Calculated properties

TaMoS₂Se₂ (P3m1, no. 156) was studied in PBE+D3(BJ), where its electronic density of states near the Fermi level (within about 0.2 eV) equals 0.436 states/eV per atom.